{"compound": "vacancy-compensated Ca-doped ZrO₂ (monoclinic, P21/c) with 3.12% Ca on cation sites and 1.56% vacancies on O sites", "system": "on a (111) polar-phase template at +3% epitaxial strain, in its own energetically favored orientation, one Zr₃₁CaO₆₃ quasirandom configuration", "method": "r2SCAN+rVV10", "remark": "not checked against measurements", "computed bandgap energy (counting any defect levels) [eV]": 4.0}